Relaxed structures from a DFT study of Y in place of Hf paired with a vacancy of O at the 180° domain wall on (100) in polar orthorhombic (Pca21) HfO2

They can include metastable forms and reference structures, such as a clean host or a free molecule. Learned potentials proposed many of the starting structures, and made any amorphous part.

The defect with the wall at one place (Hf63O127Y, charge +1), relaxed in r2SCAN+rVV10:
191
Lattice="5.0433 5.0175 0 -5.0433 5.0175 0 -0.0796 -0.0986 41.7542" pbc="T T T"
Hf 0.057 4.929 0.191
Hf 0.055 9.947 0.192
O -2.842 5.778 0.624
O 2.208 5.776 0.622
O -1.278 3.406 1.271
O -1.277 8.424 1.268
O 1.241 3.594 1.376
O 1.241 8.61 1.376
O -0.514 0.787 1.961
O -0.515 5.806 1.958
Hf -2.442 4.885 2.453
Hf 2.602 4.885 2.454
Hf 0.035 2.562 2.793
Hf 0.034 7.58 2.792
O -3.116 6.623 3.254
O 1.926 6.622 3.253
O -1.201 3.939 3.863
O 3.842 3.939 3.863
O -3.728 3.922 3.987
O 1.316 3.922 3.987
O -0.621 1.581 4.542
O -0.62 6.599 4.541
Hf -2.466 2.556 5.048
Hf -2.466 7.574 5.048
Hf 0.061 4.883 5.395
Hf 0.061 9.901 5.395
O -3.137 5.857 5.893
O 1.906 5.857 5.892
O -1.2 3.508 6.454
O -1.2 8.526 6.454
O 1.321 3.511 6.599
O 1.321 8.529 6.598
O -0.613 0.839 7.159
O -0.613 5.856 7.159
Hf -2.457 4.881 7.655
Hf 2.587 4.881 7.655
Hf 0.067 2.553 7.999
Hf 0.067 7.57 7.999
O -3.127 6.598 8.507
O 1.916 6.598 8.507
O -1.193 3.921 9.062
O 3.85 3.921 9.062
O -3.715 3.927 9.2
O 1.328 3.927 9.2
O -0.592 1.585 9.789
O -0.592 6.603 9.789
Hf -2.45 2.552 10.26
Hf -2.45 7.57 10.26
Hf 0.079 4.876 10.603
Hf 0.079 9.894 10.602
O -3.093 5.827 11.096
O 1.951 5.827 11.097
O -1.195 3.528 11.676
O -1.195 8.545 11.676
O 1.325 3.482 11.781
O 1.325 8.5 11.781
O -0.496 0.787 12.454
O -0.497 5.805 12.454
Hf -2.451 4.889 12.857
Hf 2.592 4.888 12.857
Hf 0.103 2.567 13.188
Hf 0.104 7.584 13.188
O -2.817 6.732 13.592
O 2.229 6.732 13.593
O -1.286 3.794 14.34
O 3.757 3.792 14.34
O -3.806 4.129 14.336
O 1.237 4.129 14.336
O 0.245 1.717 15.085
O 0.247 6.735 15.084
Hf 2.361 2.567 15.453
Hf 2.363 7.585 15.454
Hf -0.119 4.889 15.784
Hf -0.119 9.906 15.784
O -2.075 5.809 16.229
O 2.968 5.809 16.23
O 1.148 3.484 16.891
O 1.149 8.502 16.89
O -1.375 3.526 17.005
O -1.375 8.543 17.003
O 0.522 0.805 17.584
O 0.522 5.823 17.584
Hf -2.65 4.878 18.04
Hf 2.393 4.875 18.039
Hf -0.116 2.553 18.381
Hf -0.118 7.569 18.381
O -1.971 6.595 18.896
O 3.075 6.59 18.9
O -3.893 3.917 19.474
O 1.151 3.917 19.475
O -1.373 3.916 19.619
O 3.668 3.919 19.62
O 0.563 1.576 20.172
O 0.566 6.59 20.172
Hf -2.632 2.538 20.64
Hf 2.41 2.54 20.647
Hf -0.102 4.871 20.99
Hf -0.105 9.893 20.987
O -1.944 5.848 21.524
O 3.107 5.863 21.547
O 1.159 3.503 22.081
O 1.162 8.524 22.073
O -1.367 3.49 22.236
O -1.362 8.514 22.228
O 0.588 0.829 22.781
O 0.592 5.855 22.777
Hf -2.621 4.867 23.245
Hf 2.422 4.871 23.26
Hf -0.098 2.539 23.605
Hf -0.076 7.576 23.587
O -1.897 6.564 24.13
O 3.125 6.544 24.216
O -3.865 3.909 24.691
O 1.163 3.902 24.689
O -1.361 3.906 24.839
O 3.69 3.936 24.834
O 0.604 1.556 25.386
O 0.606 6.582 25.382
Hf 2.455 2.494 25.812
Hf -2.61 2.552 25.892
Hf -0.124 4.902 26.196
Hf -0.069 9.883 26.228
O -1.941 5.825 26.747
O 3.195 5.962 26.999
O 1.194 3.483 27.276
O 1.162 8.521 27.282
O -1.359 8.456 27.363
O -1.339 3.507 27.472
O 0.604 0.824 28.008
O 0.651 5.856 27.96
Hf 2.386 4.698 28.395
Hf -2.639 4.83 28.528
Hf 0.018 2.605 28.806
Hf -0.113 7.527 28.849
O -1.881 6.486 29.394
O -3.881 3.834 29.877
O 3.588 3.912 29.918
O 1.104 3.997 29.873
O -1.426 3.557 30.045
O 0.593 1.659 30.503
O 0.572 6.564 30.585
Hf 2.367 2.553 31.152
Hf 2.245 7.636 31.345
Hf -0.197 4.87 31.497
Y 4.887 4.919 31.48
O -2.059 5.8 31.936
O 2.906 5.872 31.889
O 1.066 3.527 32.489
O -1.432 3.545 32.738
O -1.488 8.481 32.708
O 1.092 8.489 32.694
O 0.446 5.854 33.209
O 0.582 0.916 33.312
Hf -2.699 4.907 33.84
Hf 2.32 4.874 33.755
Hf -0.181 2.554 34.143
Hf -0.195 7.58 34.171
O -2.005 6.596 34.649
O 3.008 6.594 34.577
O 1.086 3.935 35.143
O -3.964 3.951 35.215
O -1.443 3.922 35.35
O 3.601 3.94 35.315
O 0.483 1.607 35.912
O 0.512 6.588 35.867
Hf -2.699 2.56 36.409
Hf 2.338 2.571 36.414
Hf -0.183 4.892 36.758
Hf 4.868 4.896 36.759
O -2.022 5.87 37.242
O 3.017 5.86 37.233
O 1.083 3.532 37.787
O 1.086 8.531 37.798
O -1.442 3.511 37.926
O -1.442 8.529 37.917
O 0.473 0.823 38.531
O 0.469 5.846 38.522
Hf -2.677 4.881 39.018
Hf 2.365 4.885 39.014
Hf -0.207 2.559 39.354
Hf -0.205 7.58 39.354
O -2.136 6.662 39.823
O 2.906 6.663 39.819
O -3.883 3.849 40.411
O 1.16 3.848 40.404
O -1.363 4.043 40.515
O 3.68 4.044 40.51
O 0.178 1.667 41.162
O 0.187 6.681 41.157
Hf -2.699 2.514 41.617
Hf 2.343 2.514 41.616

The defect with the wall at one place (Hf63O127Y, charge +1), relaxed in r2SCAN+rVV10:
191
Lattice="5.0433 5.0175 0 -5.0433 5.0175 0 -0.0796 -0.0986 41.7542" pbc="T T T"
Hf -4.943 4.928 0.152
Hf 0.1 4.928 0.153
O -2.786 5.775 0.62
O 2.257 5.776 0.621
O -1.244 3.394 1.268
O -1.244 8.412 1.265
O 1.277 3.59 1.373
O 1.277 8.607 1.372
O -0.47 0.775 1.956
O -0.471 5.792 1.957
Hf -2.402 4.878 2.419
Hf 2.642 4.877 2.417
Hf 0.066 2.556 2.758
Hf 0.065 7.574 2.757
O -3.087 6.609 3.258
O 1.953 6.604 3.263
O -1.173 3.926 3.864
O 3.87 3.924 3.858
O -3.7 3.915 3.991
O 1.345 3.916 3.997
O -0.6 1.571 4.54
O -0.596 6.589 4.543
Hf -2.444 2.541 5.016
Hf -2.441 7.559 5.019
Hf 0.08 4.873 5.368
Hf 0.077 9.889 5.367
O -3.13 5.856 5.907
O 1.907 5.868 5.927
O -1.184 8.521 6.448
O -1.188 3.505 6.462
O 1.339 3.503 6.617
O 1.339 8.507 6.609
O -0.617 0.844 7.149
O -0.621 5.846 7.161
Hf -2.45 4.875 7.627
Hf 2.602 4.868 7.636
Hf 0.054 2.561 7.979
Hf 0.069 7.548 7.979
O -3.178 6.561 8.543
O 1.874 6.519 8.611
O 3.859 3.893 9.041
O -1.197 3.928 9.096
O -3.686 3.898 9.184
O 1.335 3.936 9.251
O -0.675 1.57 9.726
O -0.604 6.585 9.793
Hf -2.469 7.54 10.245
Hf -2.476 2.545 10.257
Hf -4.938 4.905 10.521
Hf 0.042 4.852 10.635
O -3.119 5.859 11.164
O 1.752 6.052 11.511
O -1.21 8.558 11.631
O -1.221 3.473 11.7
O 1.341 3.499 11.827
O 1.296 8.573 11.787
O -0.565 0.84 12.21
O -0.754 5.814 12.368
Hf -2.494 4.812 12.921
Hf 2.768 4.856 12.897
Hf 0.014 7.516 13.064
Hf 0.035 2.558 13.196
O -3.482 6.338 13.938
O -1.131 8.751 14.156
O 1.463 8.44 14.308
O -1.123 3.884 14.352
O 1.414 3.952 14.389
O 3.652 6.334 14.41
O -0.563 6.522 14.861
Hf -2.358 7.577 15.541
Hf -2.364 2.557 15.723
Y -4.865 4.933 15.687
Hf 0.089 4.902 15.864
O 1.836 5.882 16.333
O -2.925 5.863 16.372
O -1.126 3.562 16.941
O -1.165 8.513 16.894
O 1.365 3.492 17.016
O 1.383 8.581 17.104
O -0.727 1.034 17.393
O -0.547 5.879 17.611
Hf 2.625 4.891 18.096
Hf -2.401 4.924 18.173
Hf 0.101 2.567 18.49
Hf 0.114 7.595 18.467
O -3.139 6.606 18.972
O 1.95 6.603 18.957
O -1.144 3.938 19.529
O 3.898 3.969 19.481
O -3.672 3.93 19.691
O 1.372 3.949 19.652
O -0.585 1.566 20.182
O -0.596 6.613 20.208
Hf -2.418 2.563 20.746
Hf -2.418 7.601 20.744
Hf -4.928 4.899 21.092
Hf 0.11 4.91 21.087
O -3.093 5.884 21.575
O 1.946 5.873 21.577
O -1.151 3.527 22.123
O -1.153 8.551 22.118
O 1.366 3.53 22.268
O 1.368 8.548 22.281
O -0.564 0.858 22.841
O -0.56 5.871 22.846
Hf -2.413 4.896 23.357
Hf 2.628 4.897 23.357
Hf 0.115 2.572 23.698
Hf 0.117 7.587 23.701
O -3.061 6.639 24.166
O 1.982 6.638 24.167
O -1.162 3.919 24.744
O 3.881 3.919 24.741
O -3.686 3.962 24.861
O 1.357 3.963 24.857
O -0.468 1.635 25.516
O -0.467 6.654 25.519
Hf -2.422 2.557 25.959
Hf -2.423 7.574 25.958
Hf -4.906 4.878 26.289
Hf 0.137 4.878 26.289
O -2.792 5.731 26.67
O 2.252 5.73 26.67
O 1.259 3.316 27.414
O -1.262 3.652 27.413
O 1.259 8.334 27.416
O -1.262 8.67 27.412
O 0.267 0.714 28.159
O 0.267 5.731 28.159
Hf -2.658 4.876 28.559
Hf 2.385 4.876 28.558
Hf -0.102 2.555 28.89
Hf -0.102 7.573 28.89
O -2.058 6.654 29.306
O 2.986 6.654 29.306
O -3.882 3.961 29.973
O 1.161 3.961 29.973
O -1.363 3.915 30.081
O 3.68 3.915 30.081
O 0.533 1.616 30.662
O 0.533 6.633 30.662
Hf -2.641 2.566 31.147
Hf 2.402 2.567 31.147
Hf -0.113 4.891 31.491
Hf 4.93 4.891 31.491
O -1.971 5.859 31.975
O 3.072 5.859 31.975
O 1.149 3.516 32.558
O 1.149 8.534 32.558
O -1.374 3.522 32.7
O -1.374 8.539 32.7
O 0.559 0.845 33.256
O 0.559 5.863 33.256
Hf -2.639 4.89 33.755
Hf 2.405 4.89 33.755
Hf -0.116 2.561 34.1
Hf -0.116 7.578 34.1
O -1.961 6.602 34.609
O 3.083 6.602 34.609
O -3.897 3.93 35.164
O 1.146 3.93 35.164
O -1.377 3.933 35.313
O 3.667 3.933 35.312
O 0.559 1.584 35.876
O 0.559 6.601 35.876
Hf -2.641 2.558 36.364
Hf 2.402 2.558 36.364
Hf -0.116 4.886 36.712
Hf 4.927 4.886 36.712
O -1.963 5.862 37.231
O 3.081 5.862 37.231
O 1.142 3.519 37.781
O 1.142 8.537 37.78
O -1.385 3.503 37.907
O -1.385 8.52 37.907
O 0.529 0.82 38.519
O 0.529 5.837 38.519
Hf -2.625 4.878 38.97
Hf 2.419 4.878 38.97
Hf -0.15 2.556 39.312
Hf -0.149 7.574 39.312
O -2.077 6.651 39.817
O 2.966 6.651 39.817
O -3.837 3.849 40.397
O 1.206 3.85 40.398
O -1.319 4.033 40.507
O 3.724 4.033 40.506
O 0.246 1.665 41.151
O 0.246 6.682 41.151
Hf -2.657 2.511 41.575
Hf 2.386 2.511 41.575

The defect with the wall at one place (Hf63O127Y, charge +1), relaxed in r2SCAN+rVV10:
191
Lattice="5.0433 5.0175 0 -5.0433 5.0175 0 -0.0796 -0.0986 41.7542" pbc="T T T"
Hf 0.091 4.924 0.152
Hf 0.091 9.942 0.152
O -2.794 5.773 0.613
O 2.249 5.773 0.614
O -1.249 3.393 1.259
O -1.249 8.411 1.259
O 1.271 3.588 1.365
O 1.271 8.605 1.365
O -0.476 0.774 1.951
O -0.476 5.792 1.951
Hf -2.407 4.876 2.417
Hf 2.636 4.876 2.417
Hf 0.063 2.555 2.756
Hf 0.063 7.572 2.756
O -3.088 6.609 3.251
O 1.955 6.608 3.252
O -1.173 3.926 3.853
O 3.87 3.926 3.854
O -3.7 3.914 3.985
O 1.344 3.914 3.985
O -0.595 1.572 4.536
O -0.595 6.59 4.537
Hf -2.44 2.543 5.016
Hf -2.44 7.56 5.016
Hf 0.082 4.872 5.364
Hf 0.083 9.89 5.364
O -3.121 5.854 5.897
O 1.922 5.857 5.901
O -1.18 3.504 6.447
O -1.18 8.521 6.448
O 1.342 3.503 6.604
O 1.343 8.517 6.605
O -0.602 0.834 7.154
O -0.601 5.849 7.154
Hf -2.438 4.877 7.629
Hf 2.605 4.875 7.629
Hf 0.08 2.546 7.973
Hf 0.078 7.561 7.973
O -3.126 6.582 8.517
O 1.91 6.567 8.537
O -1.179 3.907 9.057
O 3.862 3.906 9.058
O -3.704 3.916 9.213
O 1.346 3.924 9.225
O -0.607 1.556 9.772
O -0.604 6.582 9.777
Hf -2.438 2.542 10.237
Hf -2.442 7.553 10.242
Hf 0.084 4.875 10.594
Hf 0.075 9.879 10.58
O -3.133 5.841 11.122
O 1.904 5.892 11.208
O -1.174 3.51 11.661
O -1.177 8.519 11.672
O 1.343 3.493 11.819
O 1.356 8.491 11.822
O -0.616 0.831 12.405
O -0.58 5.826 12.426
Hf -2.447 4.87 12.837
Hf 2.6 4.858 12.871
Hf 0.089 2.526 13.18
Hf 0.096 7.577 13.211
O -3.133 6.596 13.687
O 1.922 6.442 14.057
O 3.876 3.903 14.246
O -1.222 3.825 14.264
O -3.671 3.898 14.364
O 1.33 3.927 14.411
O -0.565 6.65 15.003
O -0.513 1.607 15.125
Hf -2.429 7.528 15.427
Hf -2.346 2.58 15.583
Hf 0.019 4.875 15.668
Hf -4.823 4.86 15.781
O -2.771 5.691 16.126
O -1.263 8.736 16.833
O 1.301 3.314 16.904
O -1.195 3.852 16.934
O 1.277 8.343 16.889
O 0.685 5.838 17.303
O 3.146 6.54 17.606
O 0.47 0.634 17.693
Hf 2.38 4.73 18.049
Hf -2.673 4.848 18.102
Hf -0.09 2.48 18.279
Hf -0.04 7.544 18.366
O -1.821 6.511 18.746
O 1.095 4.005 19.431
O -3.866 3.838 19.451
O 3.619 3.833 19.474
O -1.407 3.613 19.572
O 0.629 1.666 20.01
O 0.632 6.532 20.021
Hf 2.368 2.564 20.663
Hf 2.29 7.633 20.837
Hf -0.159 4.847 20.983
Y 4.91 4.92 20.999
O -2.023 5.807 21.397
O 2.928 5.86 21.395
O 1.098 3.517 22.02
O -1.397 3.544 22.245
O -1.461 8.489 22.241
O 1.129 8.478 22.193
O 0.48 5.86 22.703
O 0.625 0.918 22.817
Hf -2.665 4.905 23.335
Hf 2.346 4.878 23.266
Hf -0.143 2.555 23.656
Hf -0.161 7.577 23.67
O 3.053 6.588 24.094
O -1.968 6.585 24.159
O 1.118 3.938 24.66
O -3.928 3.953 24.716
O 3.634 3.928 24.845
O -1.41 3.917 24.867
O 0.526 1.603 25.416
O 0.556 6.583 25.368
Hf -2.666 2.558 25.92
Hf 2.374 2.567 25.927
Hf -0.151 4.894 26.265
Hf 4.899 4.896 26.265
O -1.977 5.878 26.763
O 3.06 5.87 26.754
O 1.115 3.528 27.299
O 1.117 8.529 27.306
O -1.405 3.525 27.472
O -1.406 8.543 27.467
O 0.545 0.851 28.009
O 0.542 5.875 28
Hf -2.665 4.888 28.538
Hf 2.377 4.893 28.534
Hf -0.145 2.556 28.876
Hf -0.144 7.576 28.877
O -1.977 6.596 29.379
O 3.066 6.597 29.376
O -3.926 3.928 29.923
O 1.117 3.927 29.917
O -1.404 3.925 30.086
O 3.639 3.927 30.084
O 0.544 1.577 30.623
O 0.547 6.592 30.62
Hf -2.663 2.556 31.148
Hf 2.38 2.556 31.146
Hf -0.142 4.889 31.487
Hf 4.901 4.889 31.488
O -1.976 5.867 31.995
O 3.067 5.866 31.995
O 1.119 3.518 32.536
O 1.119 8.535 32.538
O -1.402 3.517 32.699
O -1.402 8.534 32.698
O 0.546 0.849 33.242
O 0.546 5.867 33.241
Hf -2.661 4.886 33.757
Hf 2.382 4.886 33.757
Hf -0.142 2.554 34.099
Hf -0.142 7.572 34.099
O -1.977 6.594 34.611
O 3.066 6.594 34.611
O -3.922 3.922 35.154
O 1.122 3.922 35.153
O -1.4 3.928 35.31
O 3.644 3.928 35.31
O 0.542 1.576 35.866
O 0.542 6.593 35.866
Hf -2.661 2.553 36.365
Hf 2.382 2.553 36.365
Hf -0.136 4.882 36.711
Hf 4.907 4.882 36.711
O -1.979 5.858 37.226
O 3.064 5.858 37.226
O 1.124 3.517 37.773
O 1.124 8.534 37.773
O -1.403 3.499 37.903
O -1.403 8.516 37.903
O 0.514 0.817 38.511
O 0.514 5.835 38.511
Hf -2.64 4.875 38.971
Hf 2.404 4.875 38.971
Hf -0.164 2.553 39.311
Hf -0.165 7.57 39.311
O -2.091 6.648 39.811
O 2.952 6.648 39.811
O -3.849 3.845 40.391
O 1.195 3.845 40.391
O -1.33 4.031 40.5
O 3.713 4.031 40.5
O 0.232 1.661 41.145
O 0.232 6.678 41.145
Hf -2.666 2.509 41.575
Hf 2.377 2.508 41.575

The defect with the wall at one place (Hf63O127Y, charge +1), relaxed in r2SCAN+rVV10:
191
Lattice="5.0433 5.0175 0 -5.0433 5.0175 0 -0.0796 -0.0986 41.7542" pbc="T T T"
Hf 0.091 4.907 0.146
Hf 0.091 9.925 0.146
O -2.797 5.752 0.608
O 2.246 5.752 0.608
O -1.254 3.371 1.255
O -1.254 8.388 1.255
O 1.266 3.567 1.361
O 1.266 8.585 1.361
O -0.482 0.751 1.945
O -0.482 5.769 1.945
Hf -2.413 4.853 2.41
Hf 2.63 4.853 2.41
Hf 0.055 2.532 2.748
Hf 0.055 7.55 2.748
O -3.097 6.584 3.243
O 1.946 6.584 3.242
O -1.185 3.9 3.847
O 3.858 3.9 3.847
O -3.711 3.889 3.977
O 1.333 3.889 3.977
O -0.606 1.547 4.528
O -0.606 6.564 4.528
Hf -2.454 2.515 5.006
Hf -2.454 7.532 5.006
Hf 0.067 4.845 5.354
Hf 0.067 9.862 5.353
O -3.137 5.827 5.888
O 1.908 5.825 5.887
O -1.197 3.474 6.438
O -1.197 8.492 6.438
O 1.325 3.471 6.594
O 1.324 8.489 6.593
O -0.62 0.8 7.144
O -0.62 5.819 7.144
Hf -2.459 4.845 7.617
Hf 2.586 4.845 7.617
Hf 0.057 2.513 7.959
Hf 0.057 7.532 7.961
O -3.151 6.543 8.513
O 1.892 6.545 8.508
O -1.206 3.872 9.045
O 3.837 3.873 9.046
O -3.727 3.889 9.206
O 1.317 3.882 9.207
O -0.627 1.531 9.764
O -0.629 6.544 9.765
Hf -2.469 2.501 10.225
Hf -2.468 7.519 10.228
Hf 0.053 4.826 10.567
Hf 0.051 9.853 10.572
O -3.16 5.826 11.146
O 1.889 5.812 11.124
O -1.211 8.493 11.648
O -1.209 3.469 11.652
O 1.312 3.448 11.822
O 1.304 8.464 11.801
O -0.63 0.786 12.417
O -0.628 5.804 12.398
Hf -2.461 4.822 12.834
Hf 2.565 4.841 12.838
Hf 0.061 2.508 13.202
Hf 0.048 7.518 13.16
O 1.846 6.54 13.74
O -3.157 6.499 13.819
O -1.196 3.847 14.249
O 3.823 3.819 14.244
O -3.721 3.884 14.355
O 1.335 3.866 14.39
O -0.553 1.578 15.117
O -0.686 6.573 15.146
Hf -2.443 2.513 15.469
Hf 2.516 2.507 15.502
Hf 0.074 9.768 15.666
Hf 0.187 4.891 15.775
O 2.178 5.697 16.152
O -3.385 5.846 16.525
O -1.291 3.775 16.869
O 3.794 3.773 16.931
O 1.228 8.322 16.883
O 1.255 3.338 16.974
O 0.32 5.684 17.697
Hf -2.567 4.836 18.127
Hf 2.368 4.905 18.099
Hf -0.09 7.545 18.398
Hf -0.076 2.769 18.467
O 3.273 6.593 18.646
O -1.922 6.596 18.76
O -3.823 3.912 19.372
O 3.654 3.847 19.513
O -1.317 3.898 19.629
O 1.175 4.047 19.555
O 0.757 1.563 19.792
O 0.586 6.66 20.154
Hf 2.448 2.586 20.671
Hf -2.664 2.611 20.762
Y 4.938 4.94 20.989
Hf -0.076 4.945 21.101
O -1.957 5.859 21.464
O 2.955 5.897 21.482
O 1.154 3.501 22.05
O 1.202 8.479 22.15
O -1.341 3.551 22.235
O -1.394 8.519 22.254
O 0.659 0.927 22.797
O 0.54 5.858 22.812
Hf -2.623 4.91 23.329
Hf 2.418 4.883 23.314
Hf -0.095 2.566 23.669
Hf -0.107 7.605 23.679
O 3.113 6.594 24.135
O -1.923 6.598 24.169
O 1.164 3.941 24.689
O -3.885 3.963 24.714
O -1.366 3.929 24.869
O 3.681 3.936 24.862
O 0.578 1.6 25.418
O 0.593 6.608 25.4
Hf -2.622 2.566 25.933
Hf 2.419 2.565 25.939
Hf -0.108 4.904 26.273
Hf 4.941 4.905 26.281
O -1.939 5.877 26.777
O 3.103 5.876 26.771
O 1.153 3.53 27.311
O 1.157 8.539 27.317
O -1.366 3.529 27.479
O -1.367 8.546 27.477
O 0.584 0.857 28.02
O 0.579 5.876 28.015
Hf -2.628 4.888 28.548
Hf 2.412 4.892 28.544
Hf -0.111 2.56 28.884
Hf -0.11 7.577 28.885
O -1.944 6.598 29.389
O 3.098 6.599 29.386
O -3.895 3.928 29.931
O 1.148 3.928 29.928
O -1.374 3.926 30.092
O 3.669 3.927 30.091
O 0.573 1.577 30.632
O 0.575 6.593 30.631
Hf -2.635 2.554 31.154
Hf 2.408 2.554 31.153
Hf -0.115 4.888 31.494
Hf 4.928 4.888 31.493
O -1.952 5.863 32.003
O 3.091 5.862 32.002
O 1.142 3.513 32.543
O 1.142 8.53 32.544
O -1.378 3.512 32.703
O -1.378 8.53 32.702
O 0.568 0.843 33.249
O 0.568 5.861 33.249
Hf -2.64 4.879 33.761
Hf 2.403 4.879 33.761
Hf -0.122 2.548 34.102
Hf -0.122 7.566 34.102
O -1.959 6.588 34.615
O 3.084 6.588 34.615
O -3.905 3.915 35.158
O 1.138 3.914 35.158
O -1.384 3.92 35.312
O 3.659 3.92 35.312
O 0.556 1.567 35.87
O 0.556 6.585 35.87
Hf -2.647 2.543 36.366
Hf 2.396 2.543 36.366
Hf -0.124 4.873 36.712
Hf -0.124 9.89 36.712
O -1.969 5.846 37.228
O 3.074 5.846 37.228
O 1.133 3.504 37.774
O 1.133 8.521 37.774
O -1.394 3.487 37.902
O -1.394 8.504 37.902
O 0.522 0.803 38.513
O 0.522 5.821 38.513
Hf -2.633 4.86 38.969
Hf 2.41 4.86 38.969
Hf -0.159 2.538 39.309
Hf -0.159 7.556 39.309
O -2.086 6.633 39.809
O 2.957 6.633 39.809
O -3.846 3.829 40.389
O 1.198 3.829 40.389
O -1.328 4.015 40.498
O 3.715 4.015 40.498
O 0.235 1.645 41.143
O 0.235 6.662 41.143
Hf -2.668 2.489 41.571
Hf 2.375 2.489 41.571

The defect with the wall at one place (Hf63O127Y, charge +1), relaxed in r2SCAN+rVV10:
191
Lattice="5.0433 5.0175 0 -5.0433 5.0175 0 -0.0796 -0.0986 41.7542" pbc="T T T"
Hf 0.081 4.921 0.158
Hf 0.081 9.939 0.159
O -2.811 5.766 0.613
O 2.232 5.765 0.613
O -1.265 3.387 1.26
O -1.265 8.405 1.26
O 1.255 3.582 1.367
O 1.255 8.599 1.367
O -0.496 0.768 1.95
O -0.496 5.785 1.95
Hf -2.427 4.869 2.422
Hf 2.616 4.869 2.422
Hf 0.042 2.548 2.76
Hf 0.042 7.565 2.76
O -3.112 6.6 3.247
O 1.931 6.6 3.248
O -1.199 3.916 3.854
O 3.844 3.916 3.853
O -3.725 3.905 3.984
O 1.318 3.905 3.984
O -0.622 1.563 4.533
O -0.623 6.58 4.533
Hf -2.47 2.531 5.019
Hf -2.47 7.549 5.018
Hf 0.051 4.861 5.366
Hf 0.051 9.878 5.366
O -3.153 5.843 5.892
O 1.89 5.843 5.893
O -1.215 3.49 6.445
O -1.215 8.508 6.445
O 1.307 3.489 6.6
O 1.307 8.507 6.601
O -0.639 0.818 7.148
O -0.64 5.835 7.148
Hf -2.477 4.862 7.63
Hf 2.566 4.861 7.629
Hf 0.038 2.531 7.972
Hf 0.036 7.55 7.972
O -3.172 6.562 8.514
O 1.869 6.558 8.518
O -1.227 3.891 9.055
O 3.816 3.892 9.055
O -3.749 3.898 9.216
O 1.297 3.899 9.217
O -0.654 1.545 9.763
O -0.653 6.565 9.761
Hf -2.492 2.517 10.238
Hf -2.49 7.535 10.241
Hf 0.026 4.852 10.579
Hf 0.026 9.87 10.584
O -3.182 5.83 11.129
O 1.854 5.842 11.147
O -1.237 3.486 11.666
O -1.236 8.505 11.665
O 1.281 3.473 11.829
O 1.288 8.486 11.83
O -0.668 0.819 12.387
O -0.667 5.824 12.378
Hf -2.498 4.846 12.844
Hf 2.542 4.85 12.854
Hf 0.009 2.533 13.194
Hf 0.022 7.529 13.193
O -3.21 6.549 13.732
O 1.846 6.529 13.803
O -1.25 3.874 14.283
O 3.804 3.868 14.263
O -3.77 3.896 14.424
O 1.282 3.914 14.435
O -0.675 1.53 15.041
O -0.672 6.552 15.005
Hf -2.52 7.502 15.427
Hf -2.501 2.524 15.487
Hf 0.015 4.846 15.837
Hf 0.041 9.854 15.777
O -3.227 5.806 16.333
O 1.833 5.905 16.572
O -1.257 8.532 16.847
O -1.239 3.505 16.875
O 1.291 3.43 16.95
O 1.267 8.465 17.001
O -0.61 5.795 17.667
O -0.749 0.791 17.86
Hf 2.568 4.666 18.046
Hf -2.484 4.852 18.088
Hf 0.127 2.518 18.441
Hf 0.027 7.58 18.38
O -2.948 6.663 18.797
O -1.297 3.705 19.504
O -3.757 3.97 19.477
O 1.259 4.103 19.505
O -1.328 8.562 19.528
O 0.788 6.565 19.958
O 0.257 1.891 20.363
Hf 2.269 2.511 20.757
Hf -2.611 2.668 20.841
Hf -0.03 4.905 21.023
Y 4.911 4.895 21.003
O -1.91 5.822 21.327
O 2.904 5.848 21.418
O 1.149 3.574 22.126
O -1.322 3.587 22.249
O 1.206 8.479 22.185
O -1.417 8.519 22.282
O 0.518 5.902 22.727
O 0.728 0.937 22.808
Hf 2.406 4.902 23.311
Hf -2.602 4.91 23.352
Hf -0.076 2.567 23.678
Hf -0.108 7.611 23.682
O 3.124 6.619 24.105
O -1.915 6.603 24.164
O -3.867 3.977 24.723
O 1.171 3.96 24.701
O -1.351 3.934 24.88
O 3.689 3.948 24.871
O 0.584 1.613 25.424
O 0.613 6.605 25.38
Hf -2.611 2.577 25.938
Hf 2.429 2.582 25.948
Hf -0.096 4.913 26.283
Hf 4.951 4.914 26.288
O -1.928 5.891 26.777
O 3.111 5.887 26.767
O 1.164 3.538 27.318
O 1.166 8.545 27.318
O -1.357 3.542 27.484
O -1.358 8.56 27.483
O 0.591 0.867 28.023
O 0.591 5.89 28.013
Hf -2.62 4.9 28.555
Hf 2.421 4.904 28.553
Hf -0.103 2.57 28.894
Hf -0.103 7.588 28.895
O -1.937 6.609 29.392
O 3.105 6.611 29.389
O -3.888 3.941 29.934
O 1.155 3.942 29.931
O -1.367 3.937 30.097
O 3.675 3.938 30.096
O 0.579 1.588 30.635
O 0.581 6.603 30.633
Hf -2.63 2.567 31.163
Hf 2.413 2.568 31.163
Hf -0.111 4.901 31.504
Hf 4.932 4.901 31.503
O -1.949 5.875 32.006
O 3.094 5.875 32.006
O 1.145 3.525 32.547
O 1.145 8.542 32.547
O -1.376 3.526 32.708
O -1.376 8.544 32.707
O 0.569 0.857 33.252
O 0.57 5.875 33.252
Hf -2.639 4.891 33.771
Hf 2.404 4.891 33.771
Hf -0.123 2.561 34.113
Hf -0.123 7.578 34.112
O -1.96 6.602 34.619
O 3.083 6.602 34.619
O -3.906 3.929 35.162
O 1.137 3.929 35.162
O -1.385 3.933 35.317
O 3.658 3.933 35.317
O 0.554 1.58 35.874
O 0.554 6.597 35.874
Hf -2.651 2.558 36.377
Hf 2.393 2.558 36.377
Hf -0.128 4.887 36.723
Hf 4.915 4.887 36.723
O -1.974 5.86 37.233
O 3.069 5.86 37.233
O 1.127 3.518 37.779
O 1.127 8.535 37.779
O -1.399 3.502 37.908
O -1.399 8.52 37.908
O 0.516 0.819 38.518
O 0.516 5.836 38.518
Hf -2.64 4.874 38.981
Hf 2.404 4.874 38.981
Hf -0.167 2.553 39.32
Hf -0.167 7.57 39.32
O -2.096 6.649 39.814
O 2.948 6.649 39.814
O -3.854 3.843 40.394
O 1.189 3.843 40.394
O -1.336 4.03 40.503
O 3.707 4.03 40.503
O 0.223 1.659 41.149
O 0.223 6.677 41.149
Hf -2.678 2.503 41.582
Hf 2.365 2.503 41.582
